When the reaction HCN* → CH* + N* on Al/Cu-terminated θ-CuAl2(101) is calculated with harmonic transition-state theory on rev-vdW-DF2 (remark: this method missed its lab check on barriers; the surface itself rearranges), the log10 of the forward rate constant in s⁻¹ (200 °C) is 3.5, the log10 of the forward rate constant in s⁻¹ (300 °C) is 5.2, the log10 of the forward rate constant in s⁻¹ (400 °C) is 6.4, the log10 of the backward rate constant in s⁻¹ (300 °C, per site at unit coverages) is 0.5 and the log10 of the reaction probability per collision from the gas (300 °C) is 0.0.

We ran rev-vdW-DF2 on the band of the O-H stretch of OH bonded to Hf (one mode per cell) at the reacting site before the step O-H* + Ru(EtCp)(dmpd) → O-Ru(EtCp)* + Hdmpd (dmpd = 2,4-dimethylpentadienyl) on hydroxylated m-HfO2(-111) with 2.3 terminal and 2.3 bridging OH groups per nm² (1.3 nm² cell) and found that its mean length of the stretching bonds is 0.972 Å.

We ran r2SCAN on HSE06 geometries on the complex formed by a Li substitutional on Ga and a B substitutional on Ga in GaN (charge -1, spin 1/2, about C1 symmetry, nucleus: Ga with 4 N at 1.93 to 2.01 Å, 2.01 Å from the atom with the most spin) and found that its quadrupole coupling eQVzz/h of ⁶⁹Ga is 18.1 MHz and its net spin on the atom (in its Voronoi cell) is -0.008 electrons.

When the complex formed by interstitial H and a Sc substitutional on Al in AlN (net spin 0 μB at charge +1 and 1 μB at charge 0, in a metastable form at charge 0) is calculated with HSE (remark: one charge is never the lowest (negative U); the carrier changes its orbital on the way; such barriers missed their lab check, and real ones can be far lower), the Marcus capture barrier (electron capture at charge +1) is 0.01 eV.

When an In atom (bonded to 6 O at 2.15 to 2.52 Å) in non-crystalline In-Ga oxide of metal composition In:Ga = 2:1 (defect-free, quenched sample 3) is calculated with r2SCAN with semicore states (remark: such values missed their lab check, which had only other elements; a learned potential made the glass; the sign means little, as η is near 1), the quadrupole coupling C_Q of ¹¹⁵In is -150 MHz.

When the reaction O-H* + O-In(acac)2* → (O)2In(acac)* + Hacac (later ligand exchange; following O-H* + In(acac)3 → O-In(acac)2* + Hacac; the grafted In is bonded to one O and one OH of the surface) on hydroxylated bixbyite In2O3(111) surface with a bridging OH density of 3.4 nm⁻² (1.78 nm² cell) is calculated with r2SCAN+rVV10, the zero-point correction to the activation barrier is -0.09 eV.

When the reaction Ti(CH3CH(CH3)O)4* → Ti(CH3CH(CH3)O)3* + CH3CH(CH3)O* on Si-terminated C54-TiSi2(111) precovered with 3.3 N(CH3)2 per nm² (1.82 nm² cell) is calculated with RPBE//rev-vdW-DF2 (remark: only an estimate, as no saddle converged; it binds differently on the clean surface), the energy of the transition state less that on the clean surface, both relative to the gas is 1.44 eV.

When gaseous YH(NMe2)2⁻ (doublet, anion of: bis(dimethylamido)hydridoyttrium) is calculated with ωB97X-D3(BJ), the Y-H distance (center to ligand) is 2.072 Å, the Y-N distance (center to ligand) is 2.176 Å, the smallest H-Y-N angle is 108 degrees, the largest H-Y-N angle is 110 degrees and the N-Y-N angle is 106 degrees.